{"compound": "FeBiO4", "space_group": "Cmmm", "system": "neutral O self-interstitial, 24-atom supercell", "method": "HSE12", "largest local magnetic moment (spin contribution) [μB]": 4.226}
{"compound": "BaSrCa2Bi2S", "space_group": "Fmm2", "method": "HSE06", "volume [Å3/atom]": 35.3}
{"compound": "Ru2InSn", "space_group": "P4/mmm", "system": "neutral missing Sn atom, relative to the pure elements, supercell of 32 atoms", "method": "r2SCAN+D3(BJ)-ATM", "remark": "doubtful", "formation energy [eV]": 3.39}
{"compound": "CuNiIrS4", "space_group": "Imma", "system": "substitutional Mn on the Ni site, 1/4 substitution", "method": "vdW-DF", "energy of substitution [eV]": -1.13}
{"compound": "GdSnO", "space_group": "P4/nmm", "method": "PBEsol", "a [Å]": 3.936, "lattice parameter c [Å]": 7.846}
{"compound": "HfZrN2O", "space_group": "I4mm", "system": "(100)-oriented surface, film 6.0 angstroms in thickness", "method": "HSE06", "electron affinity [eV]": 1.75}
{"compound": "Bi2Ge3O9", "space_group": "P6_3/m", "system": "substitutional Ti on the Bi site, 1/4 substitution", "method": "r2SCAN+D3(BJ)-ATM", "total spin magnetic moment of the cell [μB]": 1, "largest local magnetic moment (spin contribution) [μB]": 0.620}
{"compound": "Sc2Ru4GaAl", "space_group": "P4/mmm", "system": "neutral Ru antisite on the Sc site (site 1 of 2), relative to the pure elements, supercell of 32 atoms", "method": "PBEsol", "formation energy [eV]": 1.71}